Simulation summary

amorphous SiO2 with 4.1 OH per nm², tricarbonyl(2,3-dimethylbutadiene)ruthenium adsorbed on a full inhibitor layer of trimethoxy(propyl)silane (bound by Si(nPr)(OMe)3 + H* → SiC5H13O2* + CH4O; 2.8 per nm²), 1.45 nm² cell by r2SCAN+rVV10 (remark: not checked against measurements; one patch of a glass that a learned potential made; the slab has a lower form) -> energy change on adsorption of the intact molecule (negative if bound) -0.60 eV
clean Ru(0001) surface, Hf(NO3)4 adsorbed on a full inhibitor layer of butanethiol (bound by BuSH → C4H9S* + ½ H2; 5.7 per nm²), 1.57 nm² surface unit cell by optB88-vdW//r2SCAN+rVV10 (remark: not checked against measurements; the adsorbed precursor is ionized, so this holds only at about one per cell) -> energy change on adsorption of the intact molecule (negative if bound) -1.03 eV